Formula & Space group & Case & Theory & Remark & Result \\
\hline
beta-Ga2O3 & C2/m & Fe on Ga's site next to S on O's site, charge 0, spin 5/2, on the O site with 3 Ga at a mean 1.91 Å and the Ga site with 6 O at a mean 2.00 Å, about C1 symmetry, nucleus: O with 2 Ga at 1.83 to 1.93 Å and 1 Fe at 1.97 Å, 1.97 Å from the atom with the most spin & PBEsol on HSE06 geometries & - & isotropic ¹⁷O hyperfine constant A_iso -15.5 MHz; anisotropic ¹⁷O hyperfine coupling constant b (A∥ = a + 2b) -2.28 MHz; ¹⁷O nuclear quadrupole coupling e²Qq/h 4.03 MHz; net spin within the atom's Voronoi cell 0.173 electrons \\
tetragonal GeO₂ & - & Sb_Ge–V_Ge complex, charge -2, spin 1/2, about C1 symmetry, nucleus: Ge with 6 O at 1.85 to 1.91 Å, 1.91 Å from the atom with the most spin & DD-PBE0 on HSE06 geometries & - & germanium-73 quadrupole coupling constant (QCC) 14.3 MHz; net spin within the atom's Voronoi cell -0.008 electrons \\
SiHI₂ on Si-precovered (13.7 nm⁻²), Si-terminated NbSi₂(101̄2) & - & 1.53 nm² cell & optB88-vdW//rev-vdW-DF2 & the same calculation in rev-vdW-DF2 missed its lab check on clean surfaces; an adsorbed state may be short-lived; the layer has a lower arrangement that the search missed & adsorption energy penalty vs. the clean surface (positive = weaker binding) 0.05 eV \\
InAl3As4 & P-43m & interstitial N, an ordered alloy, with the pure elements as reservoirs & HSE06 hybrid DFT & a lower state may be missing; not checked against measurements & formation energy for EF in the middle of the band gap 2.14 eV; ground-state defect charge for EF − EV = Eg/2 -1 e; E_form at the VBM (q = +1) 1.94 eV; E_form at the VBM (q = 0) 2.22 eV; E_form at the VBM (q = -1) 3.22 eV; E_form at the VBM (q = -3) 6.77 eV \\
migration of H atoms through the bulk rhodium lattice & - & - & r²SCAN+rVV10 & the same calculation in r2SCAN missed its lab check & migration barrier of interstitial H 0.41 eV \\
gaseous SiF3 & - & name: silicon trifluoride & binary-encounter-Bethe (BEB) theory on G0W0 levels//ωB97X-D3(BJ) & not checked against measurements & Maxwellian electron-impact ionization rate coefficient at Te = 2 eV 3.6e-17 m³/s; Maxwellian electron-impact ionization rate coefficient at Te = 3 eV 3.9e-16 m³/s; Maxwellian electron-impact ionization rate coefficient at Te = 5 eV 3.5e-15 m³/s; Maxwellian electron-impact ionization rate coefficient at Te = 10 eV 2.6e-14 m³/s \\
lone W adatom on the Al-alloyed Cu(100) surface, with Al in 25% of top-layer sites & - & - & transition-state theory on PBEsol with r²SCAN+rVV10's prefactor & not checked against measurements; the adatom is metastable, as it's lower once it enters or rearranges the surface; probably depends on the cell's size; functionals disagree on its spin; the added element's arrangement is assumed; the prefactor is assumed, and may be tenfold off & Γex per path for adatom exchange with a surface atom at 25 °C 7.6e+06 s⁻¹; Γex per path for adatom exchange with a surface atom at 100 °C 9.7e+07 s⁻¹; Γex per path for adatom exchange with a surface atom at 250 °C 1.8e+09 s⁻¹ \\
wurtzite GaN & P63mc & As on N's site next to B on Ga's site, charge +1, spin 1/2, about Cs symmetry, nucleus: Ga with 4 N at 1.93 to 2.01 Å, 4.77 Å from the atom with the most spin, mean of 2 alike & PBEsol on HSE06 geometries & - & e²qQ/h for ⁶⁹Ga 16.9 MHz; net spin within the atom's Voronoi cell 0.011 electrons \\
structurally amorphous Rh₆₅Ti₃₅ & - & melt-quenched & GGA-PBEsol & one sample is partly crystalline; a learned potential made the glass & representative Ti-to-nearest-Ti distance 2.99 Å; typical Ti→Rh NN distance 2.45 Å; representative Rh-to-nearest-Rh distance 2.63 Å \\
bare W(110) surface & - & C atom (in C6H6N; bonded to H and 2 C, and to 2 W of the surface) of the adsorbed product of the step aniline → NHPh* + H* (aniline dissociates at a bond to H), coverage 0.88 per nm² & PBEsol ΔSCF on r²SCAN+rVV10 geometries & not checked against measurements; the product may have lower forms & core-level C 1s binding-energy shift (relative to C bonded to H and 2 C in gaseous aniline, C-C 1.39 to 1.40 Å, after adding the adsorbate-free surface's work function) -0.44 eV \\
beta-Si₃N₄ & - & Hf_Si–Hf_Si complex, in its lowest form at each charge & HSE06 hybrid DFT & the supercell may bias an open shell's anisotropy; not checked against measurements & ε(-1/-2) − E_VBM at ΔV/V = -1.5% (hydrostatic) 4.756 eV; thermodynamic transition level ε(-1/-2) relative to the valence band maximum under -2% biaxial strain in the (001) plane 4.765 eV; thermodynamic transition level (-1/-2) relative to the valence band maximum, uniaxial stress along [100] giving -1% strain, energetically preferred orientation 4.772 eV; thermodynamic transition level (-1/-2) relative to the valence band maximum, uniaxial stress along [100] giving +1% strain, energetically preferred orientation 4.782 eV \\
polar orthorhombic (Pca21) Hf₀.₅Zr₀.₅O₂ with Sr on 3.12% of the cation sites and compensating vacancies on 1.56% of the O sites & - & (001) film at +3% biaxial strain, one quasi-random Zr16Hf15SrO63 cell, uniform polarization reversal with the polar and spacer layers swapping roles & r²SCAN+rVV10 & - & mean distance moved by the anions relative to the cations 0.450 Å; anion effective charge Z_eff averaged over its displacement -1.82 e \\
amorphous HfO₂ surface carrying 6.7 × 10¹⁴ OH/cm² & - & band of the Hf-O stretch of O bonded to two Hf (mixed with the Hf-O stretch of OH bonded to two Hf; one mode per cell) at the reacting site before the step O-H* + O-HfCl3* → (O)2HfCl2* + HCl (earlier: HfCl4 binds at O-H and loses Cl as HCl), 1.2 nm² cell & GGA-PBEsol & such values missed their lab check in r2SCAN+rVV10; one small patch, and a learned potential made the glass; less sure, as it couples to atoms that were held & harmonic frequency 438 1/cm \\
θ-Al₂O₃ & C2/m & Mg_Al–Mg_Al complex, charge 0, spin 1, on the Al site with 6 O at a mean 1.93 Å and the Al site with 6 O at a mean 1.93 Å, about Ci symmetry, nucleus: Al with 4 O at 1.73 to 1.82 Å, 1.82 Å from the atom with the most spin, mean of 2 alike & DD-PBE0 on HSE06 geometries & the isotropic part lacks core polarization & ²⁷Al isotropic hyperfine coupling constant -11.9 MHz; axial part b of the aluminum-27 hyperfine interaction (A∥ = A_iso + 2b) 0.79 MHz \\
Ge(100)-(2×1), with one OH and one H on each dimer, and every OH on the same side of the row & - & etch step (*Ge)2(*GeH)Ge(OH) + HF(g) → (*Ge)2(*GeH)GeF + H2O(g) (HF replacing OH), at the Ge that starts bonded to O at 1.80, Ge at 2.44, Ge at 2.45 and Ge at 2.52 Å, whose 1.80 Å bond breaks, 1.28 nm² cell & r²SCAN+rVV10 & its k-points omit Γ, so the gap may be too wide & highest occupied orbital energy of the initial slab on the absolute vacuum scale -5.08 eV; pre-reaction lowest unoccupied energy level of the slab with respect to vacuum -3.68 eV; highest occupied orbital energy ε_HOMO of the slab relative to E_vac (post-step, any volatile product removed) -5.34 eV \\
reaction between SiH(CH₃)₂(OSiH₃) and H₃PO₄ in aqueous solution giving P(O)(OH)₂(OSiH(CH₃)₂) and SiH₃(OH) & - & undissociated molecules at 1 mol/L in pure water, no explicit solvent & ωB97M-V/SMD//B3LYP-D4 & checked against only a few measurements & Gibbs free energy of reaction at 25 °C 2.6 kJ/mol; reaction electronic energy -3.3 kJ/mol \\
Si(100)-(2×1), with one H on each dimer atom & - & band of the antisymmetric C-H stretch of CH3 bonded to N (the lower in wavenumber of 2 such; 2 modes per cell) at the reacting site after the step Si-H* + Mo(NtBu)2(NMe2)2 → Si-Mo(NtBu)2(NMe2)* + HNMe2, 1.2 nm² cell & r²SCAN+rVV10 & the product may have lower forms & intensity-weighted mean harmonic frequency 3014 1/cm; anharmonicity-corrected wavenumber (Morse model) 2883 1/cm; ω_harm (D in place of H) 2230 1/cm \\
cubic InP & F4̄3m & P-site O in the core of the 30° P-core Shockley partial, Burgers vector 1/6⟨112⟩, line along ⟨110⟩, glide plane (111), core structure: glide set, with its core atoms paired along the line, one defect per 16.7 Å of line & r2SCAN meta-GGA & this method missed its lab check in Si; includes the potential of a charged line, which depends on the cell & Eb to the dislocation (Eb > 0 attractive), EF at midgap, q_core = -1, q_bulk = +1 1.03 eV; binding energy to the dislocation in charge state +1 (positive = attractive) 0.49 eV \\
tmeda adsorbed on Al-terminated Ni2Al3(10-11) & - & tmeda: tetramethylethylenediamine & r²SCAN+rVV10//rev-vdW-DF2 & the same calculation in rev-vdW-DF2 missed its lab check & E_ads (negative if bound) -1.76 eV; ΔE_form with CH₄, NH₃ and H₂ gases as the energy reference 4.72 eV \\
ordered Hf₀.₅Zr₀.₅O₂ & Pc & La_Zr–W_Hf complex, polar orthorhombic phase, Hf and Zr in alternate (001) planes, charge -1, spin 1, about C1 symmetry, nucleus: W with 7 O at 1.93 to 2.26 Å, part of the defect and with the most spin & r²SCAN on HSE06 geometries & transition-metal guests' couplings missed their lab check; the orbital term is left out, and may be large; the isotropic part lacks core polarization; in a test radical the isotropic part was over 25% off the all-electron value & axial hyperfine parameter b for ¹⁸³W (with A∥ = a + 2b) 8.25 MHz \\
2H-AlN & - & Si_N, charge +1, 2 unpaired electrons & r2SCAN meta-GGA & - & smallest eigenvalue of the on-site force-constant matrix of Si 12.1 eV/Å²; intermediate principal value of the onsite force-constant tensor Φii of the silicon atom 12.9 eV/Å²; on-site spring constant k_max of silicon in the direction of greatest stiffness 17.6 eV/Å² \\
orthorhombic ordered Mg₀.₅Zn₀.₅O & Pmc2₁ & Co_Zn, an ordered alloy & HSE06 hybrid DFT & this method missed its lab check on levels & ZPL position for electron capture by a center of charge +1 2.30 eV; dFC (electron capture, initial charge state +1) 1.04 eV; average vibrational quantum for electron capture by a centre of charge +1 77 meV; lower bound to the Huang-Rhys S factor for electron capture at a centre in charge state +1 13.6; classical barrier for nonradiative electron capture in the +1 charge state 0.38 eV; photoluminescence peak energy for radiative recombination of a conduction-band electron with the defect in charge state +1 1.26 eV \\
fluorite CaF₂ & - & Arᵢ, in the lowest form on its migration path & HSE06 hybrid DFT & not checked against measurements & V_rel (q = 0) 22.5 Å3 \\
bilayer WSSe with the S–S interface (Se–W–S/S–W–Se) and AbA BcB stacking & - & at +2% biaxial strain, sites lettered from the bottom, anions in capitals & r²SCAN+rVV10 & not checked against measurements & energy of the valence band top at the Gamma point measured from the vacuum level above -4.692 eV; VBM weight on layer 1 from the bottom 46 %; VBM weight on layer 2 from the bottom 54 %; energy of the conduction band bottom at K with the top-side vacuum level set to zero -3.891 eV; share of the CBM partial charge density in layer 1 from the bottom 100 %; share of the CBM partial charge density in layer 2 from the bottom 0.00 % \\
amorphous indium-gallium oxide (2:1 In:Ga) & - & O atom (neighbours Ga at 1.89 Å (which has 4 O), Ga at 1.94 Å (4 O), In at 2.39 Å (6 O); 3.24 Å from the defect) at an O vacancy (charge 0; the missing O was bonded to 1 In and 2 Ga; nearest metals In at 1.7 Å, Ga at 1.8 Å, Ga at 2.5 Å, Ga at 3.3 Å and In at 3.4 Å), 1 eV broadening, energy scale calibrated to ZnO's measured peak & LAK with a full core hole on r²SCAN geometries & not checked against measurements; a learned potential made the glass; includes a lasting rearrangement of the glass & σ_peak (O K-edge absorption, 1st of 3 peaks) 1.27 Mb; X-ray absorption cross-section σ at the 2nd of 3 O K-edge peaks 0.63 Mb; O K-edge XANES peak cross-section (peak 3 of 3) 0.43 Mb \\
cubic ordered Mg₀.₂₅Zn₀.₇₅Se & P4̄3m & Cu_Zn, an ordered alloy & DD-RSH-CAM & less sure for a partly filled d or f shell; this method missed its lab check & (0/-) CTL above the VBM 1.99 eV; (0/-) CTL below the CBM 1.39 eV \\
amorphous gallium-zinc oxide (1:2 Ga:Zn) & - & Zn atom (bonded to 4 O; 3.94 Å from the defect) at interstitial H (charge -1; as H on metal; nearest metals Zn at 1.7 Å, Zn at 1.8 Å, Zn at 1.9 Å, Zn at 2.6 Å and Zn at 3.3 Å) & r2SCAN meta-GGA & not checked against measurements; a learned potential made the glass; usually not the lowest form at this charge; without the cell's charged background, about 0.2 eV higher per unit of positive charge; with the core hole its sign may differ & Zn 1s binding energy shift in the initial-state approximation, relative to the Zn mean in the pristine film -0.09 eV; initial-state Zn 1s core-level binding energy shift relative to the same atom in the defect-free structure 0.02 eV \\
[MoO₄]2- + H₃PO₄ = [MoO₃(HPO₄)]2- + H₂O (aqueous) & - & ligand, in any protonation state: phosphate & DLPNO-CCSD(T)/CBS//B3LYP-D4 plus ωB97M-V/SMD solvation with no outer waters & not checked against measurements, and ωB97M-V/SMD's mean absolute error on binding constants is 9.3 log units & log K at 25 °C 10.5 \\
aqueous acid attack by H₃O⁺ on cluster-modeled InN (In(OH)F(H₂O)-NHIn(OH)₂(H₂O)) with hydrolytic In-N bond rupture & - & 3 further explicit waters, etchant at 1 mol/L, hydrolysis & ωB97M-V/SMD//B3LYP-D4 & this method missed its lab check; includes the metal's uptake of water; the metal may hold too few waters; forms with a further bridge, which can be much lower, were left out & electronic energy of the transition state relative to the separated reactants (In-N breaks and H transfer) -89.1 kJ/mol; electronic energy ΔE of the product complex referenced to the free reactants -161.3 kJ/mol \\
low quartz (SiO₂) & - & F_O–Hf_Si complex, charge 0, spin 1/2, about C1 symmetry, nucleus: F with 1 Hf at 1.99 Å and 1 Si at 2.18 Å, part of the defect, 2.18 Å from the atom with the most spin & r²SCAN on HSE06 geometries & this charge is never the stable one; in a test radical the isotropic part was over 25% off the all-electron value & a_iso(¹⁹F) 567 MHz; ¹⁹F dipolar hyperfine coupling T (A∥ = A_iso + 2T) 205 MHz \\
rutile TiO₂ & - & Fe_Ti, net spin 5 μB at charge -1 and 4 μB at charge -2 & DD-r²SCAN & depends on the cell's size; such values missed their lab check & vertical absorption energy for exciting an electron from the defect at charge -2 to the conduction band 1.53 eV \\
amorphous 1:2:1 indium-gallium-zinc oxide & - & Ga atom (with a share of the trapped electrons; neighbours O at 1.88, 1.89 and 1.93 Å; nearest metal Zn at 2.51 Å; 1.76 Å from the defect) at an O vacancy (charge 0; the missing O was bonded to 2 In and 1 Ga; nearest metals Zn at 1.5 Å, Ga at 1.8 Å, In at 2.2 Å, In at 2.4 Å and In at 3.7 Å) & r²SCAN ΔSCF & not checked against measurements; a learned potential made the glass & ΔEB(Ga 2p) with respect to the pristine-film Ga average -0.24 eV \\